Relaxed structures from a DFT study of the reaction Sn-O + HCl → Sn-Cl + H-O of one molecule with one Sn-O bond in amorphous SnO2

They can include metastable forms, forms that only their symmetry keeps from distorting, and reference structures, such as a clean host or a free molecule. Many lattices were held, and may come from another functional. Learned potentials proposed many of the starting structures, and made any amorphous part.

A cell of the film with the gas or its products, at a minimum along the reaction's path (1 Cl, 1 H, 70 O and 35 Sn atoms), relaxed in r2SCAN+rVV10:
107
Lattice="10.684 0.0784 0.0912 0.0793 10.8844 -0.5332 0.0901 -0.5462 10.9422" pbc="T T T"
O 1.492 5.673 -0.077
O 9.467 10.249 -0.055
O 7.88 8.469 0.14
Sn 3.627 9.453 0.051
Sn 7.312 6.623 0.268
O 9.756 4.3 0.401
Sn 4.999 4.915 0.433
Cl 1.33 9.784 0.453
O 2.093 3.204 0.729
O 0.024 1.648 0.933
Sn 0.09 6.746 1.176
O 6.786 0.016 1.282
O 3.667 0.517 1.252
O 7.828 2.91 1.44
O 8.843 6.229 1.539
O 3.547 5.738 1.55
Sn 8.522 9.782 1.623
O 4.68 3.216 1.663
O 6.251 5.864 1.833
O 4.336 8.839 1.818
H 3.125 0.453 2.095
Sn 6.195 1.827 2.112
O 1.643 7.639 2.133
O 9.948 8.482 2.329
Sn 9.189 4.297 2.385
Sn 2.311 4.378 2.403
O 0.419 5.081 2.408
O 7.149 8.429 2.607
Sn 0.659 1.348 2.717
Sn 3.497 7.287 2.883
Sn 5.832 9.78 3.258
O 2.125 0.126 3.393
O 4.96 0.747 3.428
O 2.136 2.698 3.454
O 9.929 2.786 3.53
O 7.531 0.112 3.57
O 9.999 0.154 3.569
Sn 0.707 8.899 3.551
Sn 6.77 6.626 3.658
O 7.159 2.755 3.801
O 8.452 5.376 3.91
O 2.755 5.641 3.936
O 5.074 7.914 4.088
O 2.566 8.36 4.331
O 5.626 5.244 4.518
Sn 3.236 1.349 4.59
Sn 8.693 1.474 4.56
O 0.194 7.296 4.899
O 0.563 10.009 5.113
O 7.744 7.468 5.204
O 6.454 9.998 5.183
Sn 6.398 3.716 5.427
O 4.745 2.381 5.514
O 0.196 4.799 5.612
O 3.961 -0.215 5.715
Sn 1.936 6.019 5.733
Sn 9.294 6.162 5.655
Sn 3.825 8.736 5.84
O 1.884 1.596 6.098
O 7.352 1.723 6.146
O 9.826 2.085 6.309
O 2.546 4.152 6.39
O 8.053 4.667 6.396
O 8.925 10.042 6.444
O 3.663 6.856 6.455
Sn 5.567 0.772 6.646
Sn 7.33 8.779 6.676
Sn 0.191 8.944 6.735
Sn 0.713 3.238 6.804
O 2.398 9.475 7.068
O 9.255 7.52 7.236
O 5.311 8.735 7.176
O 1.142 7.009 7.317
O 5.726 3.763 7.416
O 6.405 6.449 7.729
Sn 8.747 1.034 7.758
Sn 2.208 0.564 7.859
Sn 3.787 3.521 7.911
O 4.127 1.403 7.961
O 0.191 0.192 8.056
O 6.682 0.221 8.182
Sn 7.316 4.76 8.288
O 1.965 2.615 8.494
O 8.195 2.909 8.51
O 0.398 4.527 8.48
Sn 4.721 7.08 8.49
O 3.44 5.384 8.617
O 7.629 8.885 8.673
O 10.729 9.072 8.818
Sn 1.593 6.212 9.097
Sn 9.195 7.906 9.419
O 8.478 5.921 9.463
O 10.345 2.024 9.634
O 3.043 7.646 9.565
Sn 6.725 10.386 9.632
O 5.194 9.043 9.741
O 2.328 0.367 9.907
O 8.458 0.584 9.869
O 4.162 3.285 9.955
Sn 0.88 3.354 10.181
Sn 10.68 0.038 10.31
O 10.737 7.02 10.35
O 6.943 4.068 10.425
O 5.46 6.18 10.4
Sn 8.465 2.567 10.461
O 5.713 1.18 10.759
Sn 3.721 1.528 10.862

A cell of the film after the reaction (1 Cl, 1 H, 70 O and 35 Sn atoms), relaxed in r2SCAN+rVV10:
107
Lattice="10.684 0.0784 0.0912 0.0793 10.8844 -0.5332 0.0901 -0.5462 10.9422" pbc="T T T"
O 1.504 5.698 -0.085
O 9.448 10.247 -0.056
Sn 3.579 9.503 0.079
O 7.88 8.467 0.188
Sn 7.34 6.614 0.27
O 9.78 4.326 0.397
Sn 5.008 4.922 0.426
Cl 1.278 9.782 0.452
O 2.128 3.234 0.691
O 0.049 1.67 0.893
O 3.483 0.57 1.241
Sn 0.114 6.758 1.195
O 6.833 0.044 1.275
O 7.889 2.926 1.438
O 3.55 5.733 1.538
O 8.863 6.23 1.56
O 4.707 3.242 1.68
Sn 8.516 9.808 1.667
O 6.243 5.91 1.828
O 4.317 8.87 1.845
H 4.029 0.603 2.114
Sn 6.274 1.863 2.116
O 1.682 7.651 2.125
O 9.979 8.495 2.34
Sn 2.357 4.331 2.405
Sn 9.25 4.293 2.393
O 0.47 5.07 2.405
Sn 0.664 1.252 2.658
O 7.159 8.487 2.662
Sn 3.517 7.264 2.884
O 4.836 0.73 3.237
Sn 5.794 9.794 3.324
O 2.166 2.585 3.372
O 9.856 0.158 3.462
O 9.984 2.76 3.519
Sn 0.774 8.943 3.533
O 1.92 -0.02 3.58
O 7.4 0.209 3.585
Sn 6.8 6.63 3.647
O 7.184 2.81 3.793
O 8.478 5.364 3.907
O 2.787 5.597 3.934
O 5.083 7.898 4.1
O 2.559 8.282 4.376
O 5.636 5.255 4.497
Sn 3.185 1.277 4.58
Sn 8.689 1.507 4.551
O 0.217 7.259 4.889
O 4.146 10.575 5.008
O 0.414 9.987 5.101
O 7.76 7.448 5.202
O 6.52 9.974 5.23
O 4.777 2.298 5.427
Sn 6.374 3.721 5.417
O 0.205 4.776 5.606
Sn 9.315 6.151 5.645
Sn 1.933 6.032 5.712
Sn 3.845 8.699 5.849
O 1.887 1.572 6.106
O 7.352 1.735 6.14
O 9.825 2.078 6.309
O 2.551 4.147 6.381
O 8.044 4.673 6.384
O 3.674 6.832 6.48
O 8.893 10.025 6.547
Sn 5.589 0.747 6.638
Sn 7.336 8.7 6.715
Sn 0.158 8.932 6.736
Sn 0.716 3.234 6.809
O 2.396 9.503 6.989
O 9.24 7.509 7.243
O 5.303 8.766 7.213
O 1.146 7.021 7.311
O 5.709 3.786 7.389
O 6.403 6.486 7.711
Sn 8.718 1.045 7.756
Sn 2.197 0.568 7.885
O 4.117 1.39 7.892
Sn 3.781 3.535 7.91
O 0.191 0.194 8.065
O 6.669 0.304 8.23
Sn 7.314 4.786 8.27
O 1.982 2.618 8.502
O 8.186 2.933 8.502
O 0.412 4.534 8.471
Sn 4.721 7.091 8.532
O 3.438 5.391 8.639
O 7.603 8.876 8.713
O 10.74 9.066 8.82
Sn 1.588 6.234 9.096
O 8.474 5.942 9.454
Sn 9.193 7.942 9.47
O 10.355 2.059 9.609
O 3.036 7.669 9.584
Sn 6.724 10.404 9.644
O 5.178 9.072 9.793
O 2.367 0.349 9.902
O 8.477 0.604 9.875
O 4.216 3.27 9.928
Sn 0.895 3.378 10.179
Sn 10.64 0.048 10.29
Sn 8.49 2.598 10.449
O 6.961 4.076 10.439
O 5.482 6.173 10.378
O 10.726 7.013 10.36
O 5.739 1.199 10.811
Sn 3.74 1.532 10.851

A cell of the film after the gas was taken out (70 O and 35 Sn atoms), relaxed in r2SCAN+rVV10:
105
Lattice="10.684 0.0784 0.0912 0.0793 10.8844 -0.5332 0.0901 -0.5462 10.9422" pbc="T T T"
O 5.489 6.867 -0.287
O 1.509 5.689 -0.096
O 5.454 1.495 0.053
O 8.328 8.746 0.183
O 9.654 4.414 0.29
Sn 3.377 9.528 0.338
Sn 5.114 4.883 0.464
O 10.644 10.548 0.532
O 0.105 2.043 0.628
Sn 7.36 7.015 0.619
O 2.184 3.301 0.653
O 2.84 0.551 1.196
Sn 0.264 6.882 1.159
O 7.205 0.185 1.319
O 7.789 2.992 1.395
O 3.645 5.756 1.546
O 9.025 6.374 1.577
O 1.953 8.088 1.635
Sn 8.957 10.034 1.617
O 4.678 3.256 1.741
O 6.467 5.635 1.849
O 4.455 8.915 1.897
Sn 6.195 1.887 2.096
Sn 0.833 1.208 2.261
Sn 9.268 4.382 2.306
O 0.542 5.15 2.322
Sn 2.434 4.325 2.385
O 10.157 8.542 2.435
O 7.094 8.133 2.452
Sn 3.489 7.328 2.828
Sn 6.005 9.676 3.214
O 7.831 10.679 3.221
O 5 0.605 3.263
O 2.202 2.536 3.28
O 9.984 2.785 3.316
O 1.984 -0.06 3.462
O 10.12 0.291 3.507
Sn 0.854 9.266 3.529
Sn 6.681 6.464 3.729
O 7.191 2.627 3.807
O 8.441 5.311 3.91
O 2.672 5.69 3.86
O 5.062 7.827 4.093
O 2.512 8.373 4.252
Sn 3.248 1.227 4.472
Sn 8.819 1.538 4.509
O 5.573 5.043 4.518
O 0.162 7.309 5.007
O 7.655 7.41 5.231
O 6.293 9.873 5.246
O 0.393 10.076 5.187
O 4.777 2.226 5.431
Sn 6.407 3.571 5.472
O 0.162 4.755 5.599
Sn 9.254 6.113 5.635
Sn 1.827 6.054 5.695
O 3.836 -0.235 5.805
Sn 3.801 8.664 5.849
O 1.899 1.65 6.017
O 7.352 1.599 6.129
O 9.811 2.111 6.277
O 3.558 6.795 6.309
O 2.52 4.232 6.481
O 7.984 4.669 6.461
O 8.835 9.941 6.561
Sn 5.529 0.716 6.704
Sn 0.143 8.897 6.745
Sn 0.716 3.249 6.848
Sn 7.231 8.691 6.752
O 2.301 9.417 7.014
O 9.159 7.399 7.256
O 5.191 8.72 7.327
O 5.661 3.723 7.396
O 1.092 7.042 7.391
Sn 2.206 0.534 7.693
Sn 8.754 1.003 7.731
O 6.296 6.434 7.836
O 0.17 0.198 7.997
O 4.095 1.387 7.995
Sn 3.759 3.605 7.995
O 6.645 0.167 8.279
Sn 7.208 4.739 8.374
O 1.967 2.632 8.514
O 8.01 2.791 8.458
O 0.417 4.587 8.492
O 3.572 5.528 8.745
O 7.491 8.71 8.786
O 10.452 9.172 8.842
Sn 4.844 7.264 8.888
Sn 1.668 6.24 9.117
Sn 9.201 7.684 9.283
O 10.233 2.163 9.381
O 2.197 0.327 9.748
O 8.309 5.936 9.688
O 2.971 7.788 9.749
Sn 6.757 10.326 9.721
O 8.535 0.493 9.962
O 4.23 3.227 9.974
O 5.145 9.072 10.08
Sn 10.73 0.149 10.188
Sn 0.811 3.359 10.2
O 0.153 7.064 10.236
O 6.838 3.952 10.292
Sn 8.424 2.579 10.41
Sn 3.599 1.439 10.791
